First-principles data

Compound	Symmetry	Theory	Range-separation parameter of the model dielectric function [Å⁻¹]
chalcopyrite ZnSnAs₂	-	a fit to the RPA's screening (on r2SCAN's bands)	1.18
MgCdTe2	P-4m2	a fit to the RPA's screening (on r2SCAN's bands)	1.11
La₂MgO₂Se₂	P4̄m2	a fit to the RPA's screening (on r2SCAN's bands)	1.27
Sm₃InS₆	Pnnm	a fit to the RPA's screening (on r2SCAN's bands)	1.29
BaTm₂ZnO₅	Pnma	a fit to the RPA's screening (on r2SCAN's bands)	1.43
LaVO4	P21/c	a fit to the RPA's screening (on r2SCAN's bands)	1.39
orthorhombic Sr₂Si	Pnma	a fit to the RPA's screening (on r2SCAN's bands)	1.13
Mg₂GeO₄	Imma	a fit to the RPA's screening (on r2SCAN's bands)	1.44
Ca₂Bi₂Se₅	P3̄m1	a fit to the RPA's screening (on r2SCAN's bands)	1.21
CdZn₄Se₄S	Imm2	a fit to the RPA's screening (on r2SCAN's bands)	1.21
NaY(PO4)F	C2/m	a fit to the RPA's screening (on r2SCAN's bands)	1.43
AgAl₃As₂Se₂	P4̄m2	a fit to the RPA's screening (on r2SCAN's bands)	1.19